When an antimony-for-germanium substitution (SbGe) in half-Heusler LiAlGe (site fraction 1/16) is calculated with WC, the DOS within ~0.4 eV of EF is 0.096 states/eV per atom.

We ran PBE on a neutral vacant germanium site (VGe) (site 5 of 9) in ordered Ge0.9Sn0.1 (R3m) (30-atom simulation cell) and found that its DOS within ~0.4 eV of EF is 0.229 states/eV per atom.

When Ga3AsSb2 (P3m1) is calculated with LDA (remark: doubtful), the DOS within ~0.4 eV of EF is 0.053 states/eV per atom.

We ran RPBE on CoNi3Ge2Si2 (Pm) and found that its DOS within ~0.4 eV of EF is 0.354 states/eV per atom.

We ran WC on TaWTe4 (P-6m2) and found that its DOS within ~0.4 eV of EF is 0.449 states/eV per atom.

When Pt3Se4S2 (R3) is calculated with PBEsol (remark: doubtful), the DOS within ~0.4 eV of EF is 0.207 states/eV per atom.

When ZnAl3C3 (R3m) is calculated with PBE (remark: doubtful), the DOS within ~0.4 eV of EF is 0.384 states/eV per atom.

We ran r²SCAN on an antimony-for-niobium substitution (SbNb) in Hf2Ta3NbN6 (P-6m2) (site fraction 1/4) and found that its DOS within ~0.4 eV of EF is 0.292 states/eV per atom.